Within PBEsol, ZrTi₃Se₈ [P-4m2, no. 115] is found to have an E_form of -0.99 eV per atom.

Within HSE03, ZnInAlO₄ [Imma, no. 74] (-4.5% uniaxial strain along [010]) is found to have a calculated direct gap Eg,dir of 3.806 eV.

Pb₂TiSnO₆ [P4/mmm, no. 123] was studied in SevenNet-l3i5+D3(BJ) (machine-learned potential), where its elastic stiffness constant C44 equals 79.31 GPa, its νH equals 0.274, its longitudinal acoustic velocity (polycrystalline average) equals 5.634 km s⁻¹, its polycrystalline transverse sound velocity equals 3.142 km s⁻¹ and its Debye temperature from elastic wave velocities equals 442.6 K.

MgY₂CrO₆ [P2₁/c, no. 14] was studied in PBE+U, where its E_form equals -3.26 eV per atom.

Within HSE06@PBE, PbHg₃Se₂Te₂ [Pm, no. 6] is found to have a calculated E_gap of 0.78 eV.

Within PBEsol, YScTa₂O₈ [P2, no. 3] (+1.6% biaxial strain in the (001) plane, other dimensions held) is found to have a mean nearest-neighbour distance of 1.977 Å, a shortest center-to-vertex distance in the Ta coordination polyhedron of 1.901 Å and a largest Ta–ligand distance in the first coordination shell of 2.183 Å.

ZnSnO₂ [P4mm, no. 99] was studied in LDA, where its harmonic mean of the directional hole effective masses equals 1.049 m0.

YMo₄N₅ [P4/mmm, no. 123] was studied in PET-OMAD-S (machine-learned potential), where its lowest optical phonon frequency at Γ (imaginary shown as negative) equals 26.73 cm^-1.

Within PBEsol, HfSiGe2 [P-4m2] is found to have a D(E) averaged from about 0.2 eV below to about 0.2 eV above EF of 0.505 states/eV per atom and an average vF of 3.242 10⁵ m/s.

Within PET-OMat-S (machine-learned potential), Sn₅SSe₄ [R-3m, no. 166] is found to have an E_form of -0.44 eV per atom.

InGaSTe [Pmn2₁, no. 31] (-1.5% uniaxial strain along [100]) was studied in RPBE (remark: doubtful), where its electron band mass equals 0.25 m0.

Within PBEsol, AgIn [P-6m2, no. 187] (+4.5% biaxial strain in the (0001) plane) (remark: without LO-TO splitting) is found to have a maximum zone-center phonon frequency (no LO-TO splitting) of 152 cm^-1.